Relaxed structures from a DFT study of these cases:
- a regular Ge-Ge bond with added N near the interface of GeO2 on Ge(001)
- a regular Ge-Ge bond near the interface of GeO2 on Ge(001)

They can include metastable forms and reference structures, such as a clean host or a free molecule. Learned potentials proposed many of the starting structures, and made any amorphous part.

A periodic cell (Ge124H6NO63, charge -1), relaxed in r2SCAN:
194
Lattice="11.3532 0 0 0 11.3532 0 0.4811 -0.3806 28.5721" pbc="T T T"
O 1.341 0.859 0.021
O 4.931 4.841 0.132
H 4.271 9.384 0.063
O 5.848 0.367 0.433
O 8.569 8.202 0.77
O 3.112 2.771 0.859
H 11.11 5.378 1.003
Ge 7.167 1.269 1.219
Ge 2.012 7.42 1.208
Ge 9.769 9.413 1.333
Ge 1.931 1.593 1.499
Ge 4.23 3.995 1.521
Ge 10.127 4.327 1.523
Ge 3.811 9.171 1.488
Ge 7.389 7.09 1.566
Ge 8.553 11.135 2.632
Ge 2.875 5.606 2.728
Ge 0.163 8.308 2.664
Ge 0.107 2.706 2.763
Ge 5.861 2.69 2.779
Ge 5.682 8.312 2.828
Ge 2.986 11.127 2.775
Ge 8.649 5.56 2.985
Ge 9.997 1.207 4.098
Ge 4.436 1.206 4.182
Ge 1.482 4.157 4.194
Ge 1.449 9.8 4.182
Ge 7.127 9.804 4.163
Ge 7.188 4.094 4.282
Ge 4.334 6.865 4.265
Ge 10.136 6.975 4.263
Ge 2.941 2.669 5.546
Ge 8.62 2.625 5.612
Ge 2.888 8.35 5.608
Ge 8.594 8.387 5.577
Ge 11.375 11.182 5.614
Ge 0.104 5.51 5.698
Ge 5.732 5.466 5.7
Ge 5.784 11.184 5.674
Ge 1.481 1.267 6.993
Ge 7.178 6.95 7.03
Ge 4.314 9.761 7.044
Ge 7.193 1.244 7.085
Ge 4.305 4.04 7.086
Ge 10.007 4.066 7.057
Ge 1.508 6.932 7.094
Ge 9.963 9.77 7.071
Ge 2.88 11.19 8.438
Ge 5.737 2.635 8.498
Ge 11.426 2.653 8.476
Ge 2.896 5.482 8.511
Ge 8.566 5.499 8.45
Ge 5.73 8.339 8.474
Ge 11.387 8.328 8.48
Ge 8.563 11.169 8.527
Ge 4.282 1.229 9.912
Ge 9.999 1.238 9.914
Ge 1.463 4.061 9.942
Ge 7.144 4.097 9.886
Ge 4.318 6.914 9.915
Ge 9.97 6.888 9.916
Ge 1.463 9.762 9.864
Ge 7.111 9.755 9.947
Ge 8.562 2.679 11.298
Ge 5.709 5.473 11.332
Ge 2.854 8.338 11.299
Ge 8.534 8.301 11.337
Ge 11.419 11.154 11.312
Ge 2.885 2.642 11.374
Ge 11.377 5.464 11.364
Ge 5.643 11.157 11.369
Ge 7.068 1.317 12.69
Ge 1.449 6.923 12.746
Ge 9.996 9.726 12.71
Ge 1.474 1.172 12.784
Ge 9.967 4.02 12.805
Ge 4.286 4.097 12.804
Ge 7.104 6.873 12.768
Ge 4.195 9.732 12.811
Ge 8.518 -0.149 13.967
Ge 11.42 2.56 14.208
Ge 5.683 2.678 14.243
Ge 2.855 5.54 14.211
Ge 8.524 5.455 14.189
Ge 5.617 8.273 14.161
Ge 11.383 8.306 14.196
Ge 2.771 11.105 14.338
Ge 7.1 9.796 15.318
Ge 9.89 1.105 15.526
Ge 1.46 4.059 15.592
Ge 9.957 6.866 15.575
Ge 4.281 1.19 15.662
Ge 7.098 4.124 15.692
Ge 4.193 6.987 15.742
Ge 1.291 9.665 15.837
Ge 8.48 8.431 16.728
Ge 5.859 -0.205 16.866
Ge 8.766 2.782 16.863
Ge 11.158 5.229 16.941
Ge 3.154 2.942 16.998
Ge 5.53 5.434 17.094
Ge 10.758 10.766 17.093
O 9.88 4.069 17.301
Ge 2.859 8.407 17.322
O 4.531 3.983 17.359
H 6.793 0.682 17.691
O 7.302 7.57 17.738
N 9.463 9.591 17.811
H 0.33 5.619 18.302
Ge 4.567 9.828 18.427
O 11.362 0.372 18.467
O 8.517 2.034 18.458
O 2.104 7.285 18.544
O 2.491 2.61 18.607
O 5.707 6.01 18.803
O 3.977 -0.111 19.335
Ge 6.622 7.503 19.473
O 10.74 7.589 19.486
Ge 9.526 8.891 19.525
O 7.261 4.184 19.565
O 5.408 8.776 19.557
O 1.429 9.64 19.623
Ge 1.073 7.93 19.824
Ge 8.563 3.057 19.888
Ge 11.635 10.917 19.995
O 10.164 3.738 20.058
O 4.133 4.507 20.137
Ge 2.949 3.241 20.178
O 8.094 8.205 20.215
Ge 5.845 4.799 20.48
O 10.161 10.156 20.573
O 1.552 4.004 20.89
Ge 4.216 0.41 20.985
O 0.972 0.663 21.118
O 6.27 6.438 21.111
O 3.436 1.95 21.241
O 5.904 0.765 21.31
O 8.259 2.134 21.334
Ge 11.253 3.845 21.416
O 1.385 7.487 21.477
O 5.952 3.738 21.934
O 3.636 10.502 22.021
Ge 6.667 2.159 22.071
O 10.913 5.351 22.203
O 5.771 8.641 22.341
O 10.947 2.567 22.561
Ge 0.481 1.077 22.751
Ge 0.497 6.701 22.781
Ge 6.189 7.09 23.114
Ge 4.574 9.591 23.194
O 10.825 -0.18 23.384
O 4.647 6.172 23.441
O 7.834 6.403 23.354
H 3.865 3.863 23.56
O 10.536 7.58 23.581
O 1.929 1.248 23.698
O 6.84 1.841 23.772
O 1.779 6.273 23.89
O 3.325 8.674 24.015
O 8.156 10.691 24.213
O 5.228 10.81 24.273
O 3.819 3.392 24.402
Ge 9.231 6.704 24.413
Ge 3.347 6.955 24.37
Ge 6.726 0.29 24.548
Ge 9.752 -0.15 24.779
Ge 2.366 2.54 24.798
O 0.943 3.553 24.845
O 6.014 7.953 24.757
O 10.007 5.243 25.037
H 9.739 1.202 25.463
O 8.64 7.551 25.838
O 10.21 9.884 25.832
Ge 11.23 4.385 25.935
O 3.251 6.701 26.13
Ge 6.943 7.845 26.195
O 6.66 0.659 26.266
O 2.801 1.807 26.32
O 1.538 10.528 26.284
O 0.669 7.878 26.681
O 10.408 3.086 26.806
Ge 11.555 9.545 26.86
Ge 2.657 0.255 27.072
O 0.875 5.227 27.119
O 6.299 6.49 27.1
Ge 1.86 6.699 27.233
O 6.706 9.285 27.177
O 4.197 10.798 27.27
Ge 5.95 10.859 27.358
O 8.031 4.268 27.639
Ge 9.326 3.211 28.19
Ge 6.87 5.398 28.333
O 8.64 1.603 28.503
O 11.023 9.808 28.516

A periodic cell (Ge124H6NO63, net moment 1 μB), relaxed in r2SCAN:
194
Lattice="11.3532 0 0 0 11.3532 0 0.4811 -0.3806 28.5721" pbc="T T T"
O 5.002 4.833 0.113
H 4.359 9.265 0.053
O 5.804 0.539 0.59
O 3.162 2.822 0.826
O 8.581 8.232 0.791
H 11.152 5.42 1.015
Ge 7.218 1.359 1.304
Ge 2.032 7.427 1.271
Ge 9.766 9.474 1.313
Ge 1.967 1.647 1.442
Ge 4.282 4.025 1.513
Ge 10.183 4.352 1.515
Ge 3.863 9.159 1.476
Ge 7.451 7.109 1.643
Ge 0.201 8.39 2.649
Ge 2.944 5.632 2.744
Ge 3.057 11.171 2.694
Ge 8.608 11.187 2.652
Ge 0.179 2.749 2.753
Ge 5.921 2.781 2.822
Ge 5.736 8.351 2.848
Ge 8.743 5.589 3.008
Ge 4.493 1.248 4.147
Ge 10.076 1.261 4.087
Ge 1.529 9.875 4.139
Ge 1.551 4.195 4.189
Ge 7.187 9.853 4.165
Ge 7.265 4.164 4.306
Ge 4.401 6.905 4.271
Ge 10.216 7.038 4.252
Ge 3.024 2.718 5.523
Ge 8.712 2.687 5.598
Ge 2.965 8.419 5.575
Ge 8.679 8.448 5.559
Ge 0.123 11.252 5.583
Ge 5.819 5.541 5.704
Ge 0.2 5.581 5.679
Ge 5.855 11.25 5.654
Ge 1.578 1.329 6.968
Ge 7.289 1.304 7.05
Ge 10.106 4.134 7.029
Ge 7.276 7.019 7.01
Ge 4.405 9.817 7.015
Ge 10.073 9.839 7.023
Ge 4.399 4.095 7.051
Ge 1.607 7.003 7.064
Ge 2.987 -0.095 8.403
Ge 0.187 2.73 8.44
Ge 8.673 5.573 8.418
Ge 0.145 8.412 8.437
Ge 5.846 8.414 8.442
Ge 8.688 -0.112 8.473
Ge 5.849 2.708 8.454
Ge 3.013 5.558 8.466
Ge 7.257 4.164 9.839
Ge 1.585 9.832 9.825
Ge 4.406 1.301 9.851
Ge 10.128 1.305 9.864
Ge 1.586 4.147 9.886
Ge 4.446 6.978 9.867
Ge 10.077 6.986 9.855
Ge 7.254 9.831 9.885
Ge 8.696 2.754 11.234
Ge 3.012 8.425 11.246
Ge 0.197 -0.125 11.275
Ge 5.808 -0.108 11.284
Ge 3.025 2.727 11.302
Ge 5.841 5.545 11.293
Ge 11.506 5.584 11.274
Ge 8.664 8.393 11.303
Ge 7.221 1.383 12.624
Ge 1.636 1.26 12.704
Ge 10.103 4.145 12.679
Ge 4.429 4.15 12.75
Ge 1.592 7.017 12.659
Ge 7.226 6.964 12.717
Ge 4.402 9.824 12.716
Ge 10.14 9.803 12.684
Ge 8.655 -0.07 13.949
Ge 11.57 2.713 14.05
Ge 8.67 5.549 14.105
Ge 2.971 5.605 14.111
Ge 5.757 8.36 14.14
Ge 3.037 -0.121 14.217
Ge 5.858 2.733 14.188
Ge 11.584 8.409 14.156
Ge 7.26 9.855 15.326
Ge 10.062 1.32 15.356
Ge 1.605 4.125 15.494
Ge 10.161 6.904 15.471
Ge 7.25 4.209 15.602
Ge 4.246 7.05 15.649
Ge 4.506 1.251 15.652
Ge 1.612 9.828 15.679
Ge 8.954 8.682 16.602
Ge 8.932 2.903 16.812
Ge 11.166 11.083 16.811
Ge 3.3 3.016 16.918
Ge 11.326 5.281 16.889
Ge 5.988 11.114 16.93
Ge 5.613 5.5 16.952
O 10.089 4.107 17.343
Ge 2.901 8.435 17.319
N 10.221 9.682 17.335
O 4.515 4.195 17.444
H 6.899 0.613 17.812
O 8.136 8.257 18.137
H 0.55 5.702 18.217
O 8.481 2.132 18.346
O 11.35 0.581 18.368
O 2.522 2.536 18.425
O 6.09 6.351 18.415
Ge 4.663 9.728 18.447
O 1.996 7.467 18.562
O 3.939 -0.227 19.262
O 10.597 7.489 19.513
O 6.837 3.936 19.603
Ge 9.145 8.493 19.572
O 5.446 8.778 19.72
O 1.074 9.764 19.719
Ge 0.886 8.039 19.824
Ge 11.106 10.919 19.778
Ge 8.312 3.002 19.855
Ge 6.383 7.3 19.871
Ge 2.681 3.039 20.092
O 9.744 3.934 20.162
O 3.953 4.229 20.25
O 9.59 10.09 20.178
O 1.227 3.862 20.569
O 7.941 7.705 20.595
Ge 5.599 4.457 20.754
Ge 3.981 0.265 20.929
O 11.518 0.722 21.003
O 2.924 1.633 21.093
O 5.79 6.161 21.109
O 8.082 1.898 21.186
O 5.631 0.682 21.34
Ge 11.022 3.888 21.352
O 1.266 7.573 21.473
O 3.482 10.277 21.915
Ge 6.599 1.904 22.12
O 10.867 5.414 22.142
O 5.904 3.51 22.197
O 10.727 2.74 22.627
O 5.66 8.447 22.567
Ge 11.231 1.069 22.672
Ge 0.413 6.746 22.772
Ge 4.402 9.523 23.188
O 10.03 -0.024 23.259
O 3.408 2.82 23.621
O 10.435 7.583 23.603
O 1.269 0.954 23.735
O 7.692 6.417 23.684
Ge 6.098 7.17 23.716
O 7 1.516 23.757
O 4.644 6.149 23.929
O 1.677 6.277 23.899
H 3.906 3.549 24.011
O 3.204 8.646 24.107
O 5.009 10.837 24.176
Ge 3.172 6.952 24.536
Ge 2.095 2.229 24.601
Ge 9.227 6.735 24.579
Ge 6.554 0.099 24.662
O 7.907 10.341 24.655
Ge 9.509 -0.287 24.911
O 1.011 3.566 24.886
O 10.031 5.262 25.102
O 6.006 8.213 25.146
O 10.472 9.778 25.571
H 9.489 0.964 25.762
O 2.799 1.529 26.044
Ge 11.235 4.325 25.96
O 8.72 7.63 26.013
O 6.406 0.684 26.309
O 3.082 6.72 26.274
Ge 7.072 8.007 26.495
O 1.704 10.183 26.488
O 10.38 3.014 26.772
O 11.795 7.734 26.939
Ge 11.524 9.453 26.895
Ge 2.649 0.155 27.088
O 0.846 5.112 27.207
O 6.378 6.603 27.27
Ge 1.732 6.629 27.412
O 6.883 9.439 27.487
O 4.185 10.779 27.506
O 8.111 4.344 27.646
Ge 5.929 10.929 27.559
Ge 9.358 3.223 28.192
Ge 6.946 5.414 28.423
O 10.807 9.934 28.426
O 1.763 0.652 28.516
O 8.611 1.647 28.508

A periodic cell (Ge124H6NO63, charge +1), relaxed in r2SCAN:
194
Lattice="11.3532 0 0 0 11.3532 0 0.4811 -0.3806 28.5721" pbc="T T T"
H 4.362 9.255 0.043
O 5.004 4.829 0.107
O 5.805 0.532 0.594
O 3.161 2.82 0.826
O 8.582 8.231 0.789
H 11.156 5.42 1.013
Ge 7.218 1.358 1.295
Ge 2.029 7.421 1.259
Ge 9.767 9.473 1.303
Ge 1.963 1.645 1.431
Ge 4.282 4.023 1.504
Ge 10.181 4.351 1.5
Ge 3.862 9.152 1.465
Ge 7.45 7.104 1.629
Ge 0.203 8.386 2.643
Ge 8.611 11.188 2.648
Ge 0.176 2.75 2.743
Ge 2.943 5.633 2.738
Ge 3.058 11.167 2.682
Ge 5.922 2.779 2.817
Ge 5.737 8.349 2.839
Ge 8.743 5.586 2.998
Ge 4.493 1.244 4.133
Ge 10.078 1.26 4.078
Ge 1.53 9.873 4.128
Ge 1.55 4.194 4.176
Ge 10.216 7.034 4.24
Ge 7.187 9.852 4.152
Ge 7.267 4.162 4.296
Ge 4.403 6.903 4.26
Ge 3.024 2.716 5.515
Ge 8.714 2.686 5.593
Ge 2.966 8.418 5.568
Ge 8.679 8.445 5.553
Ge 5.854 11.248 5.647
Ge 0.125 11.251 5.577
Ge 5.821 5.54 5.697
Ge 0.202 5.58 5.673
Ge 1.58 1.327 6.958
Ge 7.289 1.302 7.038
Ge 4.4 4.095 7.038
Ge 10.109 4.134 7.019
Ge 7.278 7.016 7.001
Ge 4.406 9.816 7.005
Ge 10.073 9.838 7.011
Ge 1.608 7.003 7.054
Ge 2.989 -0.096 8.401
Ge 0.19 2.728 8.437
Ge 5.848 2.709 8.448
Ge 8.676 5.572 8.416
Ge 0.145 8.413 8.432
Ge 5.847 8.413 8.438
Ge 8.688 -0.113 8.47
Ge 3.015 5.558 8.461
Ge 4.409 1.303 9.842
Ge 7.256 4.163 9.831
Ge 10.08 6.988 9.846
Ge 1.585 9.833 9.818
Ge 10.129 1.304 9.856
Ge 1.59 4.145 9.877
Ge 4.447 6.977 9.858
Ge 7.255 9.829 9.876
Ge 8.695 2.752 11.237
Ge 3.012 8.425 11.248
Ge 0.199 -0.123 11.278
Ge 5.811 -0.108 11.285
Ge 3.028 2.727 11.304
Ge 5.842 5.546 11.293
Ge 11.51 5.586 11.273
Ge 8.666 8.392 11.305
Ge 7.221 1.381 12.624
Ge 1.641 1.26 12.702
Ge 10.103 4.149 12.668
Ge 4.433 4.15 12.745
Ge 1.597 7.013 12.655
Ge 7.225 6.967 12.713
Ge 4.401 9.828 12.708
Ge 10.145 9.801 12.68
Ge 8.659 -0.075 13.966
Ge 11.572 2.722 14.053
Ge 2.976 5.605 14.125
Ge 8.671 5.551 14.111
Ge 5.756 8.363 14.144
Ge 3.038 -0.12 14.226
Ge 5.86 2.732 14.198
Ge 11.588 8.406 14.164
Ge 7.248 9.86 15.329
Ge 10.067 1.329 15.35
Ge 1.6 4.132 15.498
Ge 10.163 6.905 15.47
Ge 7.252 4.209 15.601
Ge 4.245 7.062 15.649
Ge 4.509 1.251 15.655
Ge 1.618 9.82 15.675
Ge 8.953 8.688 16.616
Ge 8.934 2.9 16.83
Ge 11.165 11.092 16.826
Ge 3.295 3.019 16.934
Ge 11.324 5.288 16.911
Ge 5.988 11.114 16.948
Ge 5.616 5.508 16.971
O 10.089 4.109 17.342
Ge 2.901 8.441 17.344
N 10.206 9.705 17.32
O 4.508 4.207 17.435
H 6.906 0.619 17.817
O 8.144 8.247 18.144
H 0.549 5.699 18.241
O 11.353 0.586 18.377
O 8.473 2.135 18.356
O 2.521 2.537 18.435
O 6.077 6.371 18.423
Ge 4.664 9.736 18.472
O 1.989 7.466 18.566
O 3.939 -0.217 19.271
O 10.598 7.492 19.505
O 6.845 3.951 19.612
Ge 9.143 8.488 19.587
O 5.45 8.785 19.736
O 1.073 9.766 19.706
Ge 0.883 8.043 19.837
Ge 11.106 10.923 19.791
Ge 8.313 3.008 19.872
Ge 6.377 7.302 19.896
Ge 2.681 3.04 20.107
O 9.756 3.928 20.156
O 3.962 4.22 20.242
O 9.59 10.089 20.18
O 1.229 3.872 20.57
O 7.94 7.7 20.607
Ge 5.601 4.454 20.768
Ge 3.98 0.27 20.944
O 11.514 0.725 21.011
O 2.913 1.631 21.102
O 5.78 6.159 21.122
O 8.082 1.901 21.195
O 5.63 0.693 21.337
Ge 11.025 3.893 21.357
O 1.262 7.585 21.484
O 3.483 10.272 21.914
Ge 6.6 1.903 22.133
O 10.863 5.427 22.13
O 5.908 3.51 22.209
O 10.73 2.748 22.632
O 5.658 8.442 22.568
Ge 11.228 1.075 22.683
Ge 0.409 6.749 22.781
Ge 4.401 9.519 23.191
O 10.023 -0.016 23.263
O 3.413 2.818 23.618
O 10.43 7.586 23.607
O 1.271 0.954 23.738
O 7.69 6.415 23.687
Ge 6.096 7.167 23.721
O 7.003 1.511 23.766
O 4.643 6.145 23.933
O 1.674 6.274 23.902
H 3.919 3.538 24.015
O 3.201 8.642 24.107
O 5.006 10.837 24.172
Ge 3.171 6.949 24.536
Ge 2.101 2.227 24.6
Ge 9.223 6.733 24.582
Ge 6.551 0.093 24.667
O 7.905 10.335 24.662
Ge 9.505 -0.289 24.915
O 1.02 3.566 24.885
O 10.035 5.26 25.095
O 6.002 8.216 25.146
O 10.473 9.775 25.566
H 9.485 0.959 25.772
O 2.808 1.524 26.041
Ge 11.236 4.321 25.953
O 8.717 7.624 26.019
O 6.4 0.679 26.313
O 3.08 6.718 26.276
Ge 7.069 8.008 26.494
O 1.708 10.175 26.487
O 10.381 3.008 26.762
O 11.787 7.732 26.947
Ge 11.524 9.451 26.89
Ge 2.649 0.151 27.083
O 0.839 5.107 27.208
O 6.37 6.603 27.266
Ge 1.725 6.624 27.404
O 6.879 9.434 27.494
O 4.181 10.778 27.523
O 8.111 4.342 27.634
Ge 5.925 10.924 27.561
Ge 9.357 3.22 28.177
Ge 6.944 5.411 28.408
O 10.808 9.936 28.423
O 1.757 0.653 28.508
O 8.61 1.646 28.502

A periodic cell (Ge124H6NO63, charge +1), relaxed in r2SCAN:
194
Lattice="11.3532 0 0 0 11.3532 0 0.4811 -0.3806 28.5721" pbc="T T T"
O 5.013 4.817 0.102
H 4.373 9.277 0.069
O 5.785 0.577 0.586
O 3.156 2.816 0.83
O 8.579 8.229 0.783
H 11.161 5.42 1.038
Ge 7.213 1.371 1.304
Ge 2.041 7.442 1.282
Ge 9.764 9.475 1.297
Ge 1.969 1.646 1.472
Ge 4.281 4.021 1.505
Ge 10.187 4.353 1.529
Ge 3.873 9.169 1.491
Ge 7.455 7.11 1.652
Ge 0.199 8.396 2.642
Ge 8.607 11.188 2.638
Ge 2.948 5.631 2.736
Ge 3.064 11.174 2.716
Ge 0.178 2.749 2.767
Ge 5.92 2.786 2.824
Ge 5.743 8.351 2.859
Ge 8.745 5.592 3.017
Ge 10.072 1.255 4.086
Ge 1.526 9.867 4.142
Ge 4.503 1.251 4.155
Ge 1.559 4.197 4.19
Ge 7.197 9.857 4.164
Ge 7.265 4.165 4.306
Ge 4.401 6.899 4.269
Ge 10.225 7.042 4.251
Ge 3.03 2.718 5.523
Ge 8.709 2.683 5.591
Ge 2.965 8.412 5.57
Ge 8.689 8.451 5.555
Ge 0.117 11.244 5.579
Ge 5.818 5.536 5.702
Ge 0.207 5.582 5.674
Ge 5.864 11.25 5.654
Ge 1.587 1.31 6.95
Ge 10.111 4.128 7.013
Ge 7.282 7.017 6.992
Ge 4.409 9.811 7.003
Ge 10.07 9.841 7.035
Ge 7.289 1.307 7.053
Ge 4.402 4.093 7.057
Ge 1.612 6.997 7.065
Ge 3 -0.102 8.393
Ge 0.187 2.702 8.403
Ge 8.677 5.571 8.392
Ge 0.158 8.415 8.432
Ge 5.849 8.405 8.418
Ge 8.669 -0.112 8.484
Ge 5.849 2.705 8.459
Ge 3.013 5.552 8.468
Ge 1.584 4.097 9.849
Ge 7.271 4.169 9.826
Ge 10.075 6.988 9.825
Ge 1.613 9.824 9.825
Ge 4.413 1.288 9.86
Ge 10.133 1.3 9.854
Ge 4.464 6.975 9.854
Ge 7.217 9.828 9.886
Ge 8.705 2.758 11.216
Ge 11.498 5.54 11.19
Ge 3.056 8.428 11.246
Ge 0.209 -0.133 11.25
Ge 5.771 -0.131 11.327
Ge 3.019 2.703 11.299
Ge 5.853 5.542 11.277
Ge 8.653 8.399 11.264
Ge 1.642 6.913 12.53
Ge 7.253 1.365 12.603
Ge 10.152 9.786 12.64
Ge 1.627 1.229 12.715
Ge 4.448 4.126 12.72
Ge 10.09 4.177 12.66
Ge 7.211 7.004 12.692
Ge 4.351 9.831 12.832
Ge 8.703 -0.073 13.935
Ge 11.546 8.208 13.941
Ge 0.271 2.782 13.996
Ge 5.839 2.662 14.139
Ge 3.009 5.597 14.06
Ge 8.624 5.573 14.072
Ge 5.829 8.403 14.19
Ge 2.85 -0.184 14.362
Ge 9.978 1.544 15.293
Ge 10.199 6.827 15.441
Ge 7.423 9.855 15.403
Ge 1.687 4.109 15.474
Ge 7.16 4.241 15.511
Ge 4.232 7.082 15.605
Ge 4.505 1.194 15.65
Ge 1.287 9.48 15.701
Ge 9.362 8.821 16.519
N 10.991 9.837 16.63
Ge 8.862 3.101 16.794
Ge 11.413 5.258 16.845
Ge 3.373 2.997 16.904
Ge 5.57 5.51 16.873
Ge 6.045 11.112 16.934
Ge 10.849 0.211 17.106
Ge 2.874 8.401 17.316
O 10.159 4.123 17.383
O 4.491 4.248 17.518
H 6.857 0.646 17.875
H 0.661 5.758 18.134
O 6.377 6.461 18.143
O 8.664 8.95 18.148
O 8.415 2.251 18.28
O 2.55 2.417 18.361
Ge 4.66 9.732 18.386
O 2.146 7.423 18.677
O 10.616 0.48 18.798
O 3.901 11.08 19.246
O 10.698 7.398 19.419
O 0.989 9.743 19.543
O 6.714 3.929 19.552
O 5.475 8.74 19.62
Ge 6.32 7.215 19.731
Ge 9.246 8.358 19.687
Ge 8.217 3.043 19.831
Ge 0.955 8.009 19.834
Ge 2.604 2.953 20.029
Ge 11.047 10.757 20.142
O 9.593 4.029 20.213
O 1.058 3.687 20.309
O 3.806 4.195 20.264
O 7.941 7.451 20.372
Ge 5.471 4.408 20.71
O 9.704 9.757 20.657
Ge 3.951 0.224 20.914
O 5.606 6.139 20.92
O 2.891 1.594 21.078
O 8.012 1.894 21.124
O 0.375 0.468 21.289
O 5.595 0.667 21.305
Ge 10.977 3.907 21.274
O 1.238 7.727 21.533
O 3.473 10.217 21.882
O 10.984 5.463 22.006
Ge 6.548 1.893 22.097
O 5.842 3.502 22.159
O 10.76 2.766 22.562
O 5.67 8.423 22.581
Ge 11.264 1.122 22.833
Ge 0.433 6.774 22.788
Ge 4.396 9.5 23.179
O 9.946 0.171 23.394
O 10.423 7.569 23.59
O 6.954 1.523 23.733
O 3.424 2.829 23.665
O 7.697 6.443 23.699
Ge 6.105 7.192 23.782
O 1.268 1.009 23.914
O 1.701 6.271 23.882
H 3.966 3.547 24.014
O 4.667 6.147 23.954
O 3.213 8.632 24.122
O 4.985 10.846 24.129
Ge 9.228 6.746 24.606
Ge 3.184 6.939 24.557
Ge 6.519 0.107 24.653
Ge 2.14 2.296 24.713
O 7.875 10.352 24.666
O 1.042 3.633 24.926
Ge 9.453 -0.265 25.019
O 10.049 5.269 25.081
O 6.007 8.244 25.191
O 10.47 9.781 25.546
H 9.384 0.9 25.979
Ge 11.235 4.356 25.996
O 8.726 7.644 26.035
O 2.848 1.615 26.157
O 6.362 0.696 26.294
O 3.093 6.676 26.285
O 1.678 10.275 26.439
Ge 7.084 8.029 26.539
O 10.384 3.029 26.779
O 0.498 7.771 26.879
Ge 11.536 9.481 26.872
Ge 2.655 0.182 27.121
O 0.81 5.156 27.256
O 6.385 6.621 27.295
Ge 1.743 6.651 27.431
O 6.909 9.475 27.509
O 4.178 10.753 27.497
O 8.131 4.372 27.646
Ge 5.917 10.945 27.564
Ge 9.361 3.235 28.203
Ge 6.948 5.414 28.437
O 10.804 9.928 28.405
O 8.601 1.664 28.505
O 1.763 0.614 28.563
